1. gas-phase reaction Hf(MeCp)2(CH3)2 + SiF(OH)(OSiH3)2 → Hf(OSiF(OSiH3)2)(MeCp)(CH3)2 + MeCpH, second reactant: a molecular model of a silanol beside a fluoride; surface modeled: silica; MeCpH: 1-methylcyclopentadiene: ωB97X-D3(BJ) S(products) − S(reactants) at 298 K and 1 bar 19.6 J/(mol K), ZPE contribution to the enthalpy of reaction -7.2 kJ/mol
2. carbon at the coincidence-lattice interface of iridium (111) with the nitrogen-terminated (0001) face of WC-type TaN, 1.02 nm² of interface per solute atom, surface cell ratio 16:13, relative rotation 13.9°, residual TaN strain 2.7% / 2.7%: DFT-PBEsol (remark: not checked against measurements; an idealized interface, with no sites tried inside the TaN) E_seg at the most stable segregation site, relative to an interstitial site in bulk Ir (negative if bound) -1.65 eV
3. the reaction SiH3CH3* → SiH2CH3* + H* on Ni/Si-terminated NiSi(111) precovered with 2.6 PF3 per nm², 1.16 nm² cell: RPBE//rev-vdW-DF2 (remark: the layer rearranges into a higher form than its reference, and a lower one may exist) reverse activation barrier from the separately adsorbed products 1.66 eV
4. gas-phase silylation Co(Me-amd)2 + Si2H6 → Co(Me-amd)(SiH3) + SiH3N(C(CH3)(NCH3))(CH3), Me-amd: N,N'-dimethylacetamidinate: ωB97X-D3(BJ) newly formed Co–Si bond distance in product 1 2.41 angstrom, Mayer bond index for the Co-Si bond formed in the first product 0.93, Hirshfeld stockholder charge on the first product's cobalt atom 0.36 e, interatomic distance R(Si-N) of the newly created bond in the second product 1.76 angstrom, Mayer bond order of the new Si-N bond in the second product 1.14, q_Hirshfeld(Si) in product 2 0.32 e
5. anatase TiO2 with 1 Gd for Ti and 1 interstitial H in 16 formula units, lowest arrangement found, stress-free, space group Pm: r2SCAN+rVV10 (remark: not checked against measurements) average bond length dav of Ti 1.944 angstrom, CN_eff(Ti) 5.8, average bond length dav of Gd 2.205 angstrom, CN_eff(Gd) 5.9, average bond length dav of H 0.971 angstrom, CN_eff(H) 1
6. bare Mo(110) surface, band of the antisymmetric C-H stretch of CH3 bonded to N (2 modes per cell) at the reacting site before the step NMe2* → NMe* + CH3* (earlier: NMe2 is adsorbed alone), cell area 1.1 nm²: r2SCAN+rVV10 (remark: not checked against measurements) surface-normal component of the infrared intensity per cell 2.0 km/mol
7. Hf0.5Zr0.5O2 (polar orthorhombic, No. 29) doped with Al on 3.12% of cation sites and H on 1.56% of anion sites, fully relaxed, single Zr16Hf15AlO63H SQS: r2SCAN+rVV10 mean Born effective charge on Al atoms 3.42 e, mean Born effective charge on Hf atoms 5.21 e, mean Born effective charge on Zr atoms 5.32 e, mean Born effective charge on O atoms -2.63 e, mean Born effective charge on H atoms -0.90 e
8. pristine (101) facet of anatase TiO2, F atom (bonded to Mo; F-Mo 1.84 Å; one of 2 alike) of intact adsorbed MoF6, at a coverage of 0.86/nm²: r2SCAN ΔSCF on r2SCAN+rVV10 geometries (remark: not checked against measurements; at best metastable, as a reacted form is lower) chemical shift ΔEb of the fluorine 1s binding energy relative to fluorine bonded to molybdenum in MoF6 vapour -2.83 eV, initial-state contribution to the fluorine 1s chemical shift from fluorine bonded to molybdenum in MoF6 vapour -1.24 eV, F 1s core-level shift minus its initial-state part, relative to F bonded to Mo in gas-phase MoF6 -1.59 eV